compound	space group	case	functional	remark	¹²C→¹³C isotope shift of the harmonic frequency for the defect's C atom [cm⁻¹]
diamond cubic Si	Fd-3m	C on Si's site next to interstitial Co, charge 0, C2v symmetry, local vibrational mode: the 3rd highest of 3 found about its light atoms	r2SCAN meta-GGA	further local modes may be missing	-18.4